Computed values

r²SCAN+D3(BJ) gives a neutral indium-on-aluminum antisite in AlGa2InP4 (Cm) (cell size N_atoms = 32) a calculated maximum bandgap in the neighbourhood of the Fermi energy of 1.480 eV and a calculated gap between the highest occupied and lowest unoccupied levels of 1.480 eV. LDA gives ZnSiN2 (P3m1) a calculated maximum bandgap in the neighbourhood of the Fermi energy of 1.008 eV and a calculated gap between the highest occupied and lowest unoccupied levels of 1.008 eV. HSE06+D3(BJ) predicts that Ta2AgLiO6 (R3) has a calculated maximum bandgap in the neighbourhood of the Fermi energy of 3.770 eV and a calculated gap between the highest occupied and lowest unoccupied levels of 3.770 eV. HSE06@PBE gives SnSi5C6 (P31m) a calculated maximum bandgap in the neighbourhood of the Fermi energy of 3.353 eV and a calculated gap between the highest occupied and lowest unoccupied levels of 3.353 eV.